Computed values

compound & space group & system & lab value & functional & remark & result \\
\hline
ScVO$_4$ (scandium vanadate) & Cmcm & - & ScVO4 (I41/amd): density = 3600 kg/m³, or 3.6 g/cm³ & HSE06 & - & lattice constant a 5.670 Å; lattice constant b 8.485 Å; lattice constant c 6.554 Å; density 3.368 g/cm³; mean distance to the nearest neighbour 1.761 Å; mean distance from V to its 4 nearest neighbours 1.707 Å \\
Cu$_2$SrO$_3$ & Cmmm & Ca substitutional on Cu (Ca$_{\mathrm{Cu}}$), 1 of 12 replaced & - & r²SCAN & - & lattice constant a 3.944 Å; lattice constant b 11.61 Å; lattice constant c 3.500 Å; mean distance from the doped site to its 4 nearest neighbours 2.240 Å; change in volume per atom 0.907 % \\
Cd$_3$PbSeTe$_3$ & Pmm2 & - & - & HSE06 & - & lattice constant a 4.715 Å; lattice constant b 9.253 Å; lattice constant c 6.702 Å \\
Ga$_3$PtSr & I4mm & Zn substitutional on Pt (Zn$_{\mathrm{Pt}}$), 1 of 5 replaced & - & r²SCAN & - & lattice constant a 4.367 Å; lattice constant c 10.71 Å; mean distance from the doped site to its 5 nearest neighbours 2.568 Å; change in volume per atom -0.045 % \\
AlGa$_3$Cu$_4$Sc$_2$ & P$\bar{4}$m2 & Mn substitutional on Cu (Mn$_{\mathrm{Cu}}$) (site 1 of 3), 1 of 16 replaced & - & r²SCAN & - & lattice constant a 3.879 Å; lattice constant c 10.48 Å; mean distance from the doped site to its 4 nearest neighbours 2.508 Å; change in volume per atom 0.556 % \\
CaF2-type platinum dialuminide & - & Li substitutional on Al (Li$_{\mathrm{Al}}$), 1 of 16 replaced & - & r²SCAN & - & lattice constant a 5.904 Å; mean distance from the doped site to its 4 nearest neighbours 2.626 Å; change in volume per atom -0.022 % \\
CdZn5S5Se & Cm & - & - & r²SCAN & - & lattice constant a 17.01 Å; lattice constant b 3.879 Å; lattice constant c 7.828 Å \\
ordered Mg$_{0.25}$Cd$_{0.75}$Te & Pm & vanadium substitutional on Cd (site 3 of 3), 1 of 12 replaced & - & r²SCAN & - & lattice constant a 7.519 Å; lattice constant b 4.653 Å; lattice constant c 7.933 Å; mean distance from the doped site to its 4 nearest neighbours 2.759 Å; change in volume per atom -0.603 % \\
potarite (HgPd) & - & Au substitutional on Pd (Au$_{\mathrm{Pd}}$), Au doping level: 5% & - & r²SCAN & - & lattice constant a 3.045 Å; lattice constant c 3.834 Å; mean distance from the doped site to its 12 nearest neighbours 2.954 Å; change in volume per atom 0.682 % \\
Y$_8$C$_3$NS$_4$ & R$\bar{3}$m & - & - & r²SCAN & - & lattice constant a 7.390 Å; lattice constant c 18.93 Å \\
W3MoS2Se6 & P3m1 & - & - & r2SCAN+D3(BJ) & - & lattice constant a 3.266 Å; lattice constant c 25.77 Å \\
AlIn$_4$AgSe$_8$ & P$\bar{4}$2m & - & - & r²SCAN & - & lattice constant a 5.838 Å; lattice constant c 11.71 Å \\
Sb$_4$S$_3$SeTe$_2$ & R3m & I substitutional on S (I$_{\mathrm{S}}$) (site 2 of 3), I doping level: 8.33% & - & rVV10 & - & lattice constant a 4.272 Å; lattice constant c 57.08 Å; mean distance from the doped site to its 3 nearest neighbours 3.287 Å; change in volume per atom 5.822 % \\
NbSe$_2$Cl$_2$ & P$\bar{1}$ & Mo substitutional on Nb (Mo$_{\mathrm{Nb}}$), 1 of 6 replaced & - & r2SCAN+D3(BJ) & - & lattice constant a 6.399 Å; lattice constant b 6.520 Å; lattice constant c 7.284 Å; change in volume per atom 0.582 % \\
hexagonal tungsten carbide & P$\bar{6}$m2 & Ru substitutional on W (Ru$_{\mathrm{W}}$), 1 of 18 replaced & - & r²SCAN & - & lattice constant a 2.910 Å; lattice constant c 2.828 Å; mean distance from the doped site to its 6 nearest neighbours 2.197 Å; change in volume per atom -0.422 % \\
AlCoNb & I4mm & Ti substitutional on Nb (Ti$_{\mathrm{Nb}}$), 1 of 9 replaced & - & r²SCAN & - & lattice constant a 2.898 Å; lattice constant c 10.11 Å; mean distance from the doped site to its 14 nearest neighbours 2.861 Å; change in volume per atom -0.415 % \\
GaAl3P2Sb2 & Cm & Si substituting for P (next to 2 Al and 2 Ga), 1 in 12 & - & r²SCAN & - & lattice constant a 13.64 Å; lattice constant b 4.071 Å; lattice constant c 7.187 Å; mean distance from the doped site to its 4 nearest neighbours 2.412 Å; change in volume per atom 0.300 % \\
Al$_4$Ga$_2$As$_5$Sb & R3 & - & - & r²SCAN & - & lattice constant a 7.030 Å; lattice constant c 20.06 Å \\
MgZn6Se5Te2 & R3m & - & - & r²SCAN & - & lattice constant a 4.120 Å; lattice constant c 71.14 Å \\
RuMo$_2$Se$_4$ & P$\bar{1}$ & Re substitutional on Mo (Re$_{\mathrm{Mo}}$) (site 1 of 2), 1 of 8 replaced & - & r²SCAN & - & lattice constant a 6.690 Å; lattice constant b 6.699 Å; lattice constant c 6.800 Å; mean distance from the doped site to its 9 nearest neighbours 2.592 Å; change in volume per atom -0.672 % \\
PtYP & P$\bar{6}$m2 & - & - & r²SCAN & - & lattice constant a 4.097 Å; lattice constant c 3.929 Å; density 9.158 g/cm³; mean distance to the nearest neighbour 2.602 Å; shortest distance between two atoms 2.365 Å \\
Al$_4$Pd$_3$AgSr$_2$ & P$\bar{4}$m2 & - & - & r²SCAN & doubtful: the k-mesh, or the interpolation on it, may be too coarse & lattice constant a 4.530 Å; lattice constant c 9.994 Å \\
TaSi2 & P3212 & Na substituting for Ta, 1 in 9 & - & r²SCAN & - & lattice constant a 4.778 Å; lattice constant c 6.640 Å; mean distance from the doped site to its 10 nearest neighbours 2.739 Å; change in volume per atom 1.307 % \\
stannite-type CZGS & - & P substitutional on Cu (P$_{\mathrm{Cu}}$), 1 of 10 replaced & - & r²SCAN & - & lattice constant a 5.254 Å; lattice constant c 10.97 Å; mean distance from the doped site to its 4 nearest neighbours 2.394 Å; change in volume per atom 2.160 % \\